HfN3TiV (P3m1, no. 156); PBE (remark: doubtful); N(E) within ~0.2 eV of EF 0.508 states/eV per atom
β-NNb2, +2.4% biaxial strain in the (0001) plane; LDA; N(E) within ~0.2 eV of EF 0.418 states/eV per atom
GeN2Zn (P-6m2, no. 187), on the lattice of ZnSiN2; r²SCAN+rVV10; N(E) within ~0.2 eV of EF 0.256 states/eV per atom; Fermi-surface average of vF 4.415 10⁵ m/s
Co4Fe5Mn (P4/mmm, no. 123); PBE (remark: doubtful); N(E) within ~0.2 eV of EF 0.802 states/eV per atom